PBEsol run on Bi3In3ZrTe8 (space group R-3m) finished: formation energy = -0.3 eV/atom
r2SCAN run on Tl2Cu3Se4 (space group No. 69) (remark: doubtful: it includes the strain energy of another functional's geometry) finished: formation energy = -0.2 eV/atom
PBEsol run on TaTi2 (space group Cmmm) finished: formation energy = 0.1 eV/atom
AM05 run on MgHgSn2Sb4 (space group No. 82) (remark: doubtful: it includes the strain energy of another functional's geometry) finished: formation energy = 0.0 eV/atom
PET-OMat-S (machine-learned potential) run on Gd3YCd12 (space group No. 187) finished: formation energy = -0.3 eV/atom
HSE06 run on TaTi3Bi2P2 (space group No. 156) (remark: doubtful: it includes the strain energy of another functional's geometry) finished: formation energy = -0.7 eV/atom
WC run on Sn3Ge12Pb (space group No. 156) (remark: doubtful: it includes the strain energy of another functional's geometry) finished: formation energy = 0.1 eV/atom
SCAN run on Ta2W3Nb2 (space group R-3m) finished: formation energy = 0.0 eV/atom
r2SCAN run on Co2Au2InSb (space group No. 187) (remark: doubtful: it includes the strain energy of another functional's geometry) finished: formation energy = 0.3 eV/atom
BLYP run on La2CuIrAs2O2 (space group No. 115) (remark: doubtful: it includes the strain energy of another functional's geometry) finished: formation energy = -1.8 eV/atom
PET-OMat-S (machine-learned potential) run on BiGa3N4 (space group No. 25) finished: formation energy = -0.1 eV/atom
PBEsol run on Au5BiS4 (space group No. 2) finished: formation energy = 0.0 eV/atom
AM05 run on tetragonal SrC2 (remark: doubtful: it includes the strain energy of another functional's geometry) finished: formation energy = 0.1 eV/atom; vs experimental value: formation enthalpy -18 kcal/mol (298 K)
MS-B86bl run on Al4MnPd5 (space group No. 123) (remark: not the ground state; doubtful: it includes the strain energy of another functional's geometry) finished: formation energy = -0.9 eV/atom
optB88-vdW run on PbO (space group No. 216) finished: formation energy = -1.1 eV/atom; vs experimental value: PbO (α, tetragonal, P4/nmm): formation enthalpy -219 kJ/mol
r2SCAN run on Y2SnN (space group P63/mmc) finished: formation energy = -1.3 eV/atom
r2SCAN run on Lu4P3Bi (space group No. 221) finished: formation energy = -1.4 eV/atom
PBEsol run on IrNi3Ag4 (space group No. 160) finished: formation energy = 0.3 eV/atom
r²SCAN+SOC run on Ta3Mo5 (space group No. 44) (remark: doubtful: it includes the strain energy of another functional's geometry) finished: formation energy = -0.2 eV/atom
r2SCAN run on Mg2AgH5 (space group Cmcm) finished: formation energy = 0.0 eV/atom
RPA@r²SCAN run on Mg2ZrSiO6 (space group R3) finished: formation energy = -3.1 eV/atom
HSE06 run on La4Zn4InGa3 (space group No. 6) finished: formation energy = -0.6 eV/atom
optB88-vdW run on TaPtS2Se2 (space group P2/m) (remark: doubtful: it includes the strain energy of another functional's geometry) finished: formation energy = -0.7 eV/atom
MACE-MPA-0 (machine-learned potential) run on NbPdAg (space group I4mm) finished: formation energy = 0.0 eV/atom